{"formula": "α-quartz silicon dioxide", "sg": "P3221, trigonal", "case": "vanadium atom occupying a silicon lattice site, charge 0, spin 1/2, about C2 symmetry, nucleus: O with 2 Si at 1.61 to 1.62 Å, 3.55 Å from the atom with the most spin, mean of 2 alike", "xc": "HSE06", "isotropic hyperfine interaction with the oxygen-17 nucleus [MHz]": -0.84, "oxygen-17 anisotropic hyperfine constant b, defined by A∥ = a + 2b [MHz]": -0.29, "eQV_zz/h at the ¹⁷O nucleus [MHz]": -5.47, "EFG asymmetry parameter η": 0.17, "net spin within the atom's Voronoi cell [electrons]": 0.000}
{"formula": "the reaction N2H4* → NH2NH* + H* on Mo(110) precovered with 1.7 PhEt per nm²", "case": "1.75 nm² cell, PhEt: ethylbenzene", "xc": "RPBE//rev-vdW-DF2", "remark": "the search may have missed a lower arrangement of the layer; any barrier to entering the layer is left out", "Ea,app (from the gas-phase reactant) [eV]": 0.15}
{"formula": "amorphous HfO2 surface bearing 6.7 OH groups per nm²", "case": "reaction O-[C3H9Si]* + MoO2Cl2 → O-MoOCl2(O[C3H9Si])* at a full inhibitor layer of (dimethylamino)trimethylsilane (bound by SiMe3(NMe2) + H* → SiC3H9* + C2H7N; 2.5 per nm²), 1.19 nm² cell", "xc": "HSE06-D3(BJ)//r2SCAN+rVV10", "remark": "not checked against measurements; an unconfirmed saddle; one patch of a glass that a learned potential made", "saddle-point energy relative to the isolated reactants [eV]": 0.36, "activation energy from the adsorbed state [eV]": 1.79}
{"formula": "OH group replacing one S atom in a suspended 1T-SnS2 monolayer", "xc": "r2SCAN+rVV10", "ground-state charge for electron chemical potential at midgap [e]": 1}